Re7OsAl8Si8 (rhenium osmium aluminum silicide) (I4mm) / r2SCAN / bulk modulus 224 GPa
zinc pyroarsenate (P21/c), point defect V_O[0] / r2SCAN / change of the net moment by a vacancy 0.00 μB
Mn3FeCo4Sb2 (manganese iron cobalt antimonide) (I4/mmm) / r2SCAN / volume 14.7 Å³/atom
sodium lanthanum titanate(012) slab (Pmn21) / r2SCAN / surface energy 1.19 J/m2
TlScW2O8 (C2/c) / r2SCAN / formation energy -2.52 eV/atom
In3SbS6 (P21/m) / r2SCAN+rVV10 / density 4.76 g/cm³ / energy above competing phases 32 meV/atom / cohesive energy 3.55 eV/atom
Zr8C7Te2 (P-3m1) / r2SCAN / formation energy -0.97 eV/atom
WAs2O7 (C2) / r2SCAN+U / density 5.05 g/cm³ / energy above competing phases 71 meV/atom